Calculated properties

[DFT (PBEsol)] Al5Co4Fe(110) slab [P4/mmm], 4.0 Å thick film: DOS near E_F (about ±0.2 eV) = 1.258 states/eV per atom, electron spin polarization in an energy window around E_F = -46.19 %, maximum spin magnetic moment on a single atom = 2.180 μ_B